Simulation summary

When tetragonal (P42/nmc) Hf0.5Zr0.5O2 with C on 1.56% of the anion sites and compensating vacancies on 1.56% of the O sites (stress-free, one quasi-random Hf16Zr16CO62 cell) is calculated with GGA-PBEsol (remark: not checked against measurements; the cell is held, and may deform if free), the mean electronic dielectric constant is 5.51.